Calculated properties

According to r²SCAN on r²SCAN+rVV10 geometries, a surface Hf atom (bonded to 6 O, and to N of the adsorbate; 3.3 Å below the adsorbate-free surface's top heavy atom) beside intact adsorbed N2H4 on amorphous HfO$_2$ with 6.7 OH groups/nm² (coverage 0.84 per nm²) (remark: one small patch, and a learned potential made the glass) has a Bader charge of Hf (ground state) of 2.62 e and a Bader charge of Hf (with the core hole, counting its charge) of 2.76 e.